DFT results

We ran PBE0-D3(BJ)//ωB97X-D3(BJ) on the gas-phase dissociative ionization e⁻ + Zr(OiPr) → Zr⁺ + OiPr + 2 e⁻ (remark: not checked against measurements; an atom's spin-orbit lowering may be too small) and found that its thermodynamic energy threshold E_thr at 0 K is 11.14 eV.